DFT results

Formula, Space group, System, Method, Remark, Result
AlMo4, No. 87, -, PET-OMat-S (machine-learned potential), -, VRH shear modulus G 94.53 GPa; modulus of elasticity (Hill average) 247.5 GPa; elastic constant C11 328.5 GPa; elastic constant C12 150.9 GPa; elastic constant C13 160.7 GPa; elastic constant C33 342.1 GPa
Pd6PTe2, I4mm, -, PBEsol, without LO-TO splitting, highest Γ-point phonon frequency 222 cm-1
Ir3Ti5, No. 229, -, HSE12s, -, V/N 14.7 Å³/atom
C20H14N2, No. 2, at 2 GPa, HSE06+D3, -, longest C–neighbour distance in the first coordination sphere 1.426 Å; dilatation ΔV/V -9.923 %